DFT results

formula	case	method	remark	adsorption energy (negative if bound) [eV]
Mo(CO)6 on α-cristobalite SiO2(101) with 4.9 single silanols per nm²	coverage 0.61 per nm², intact	RPA@PBEsol//r2SCAN+rVV10	not checked against measurements	-0.42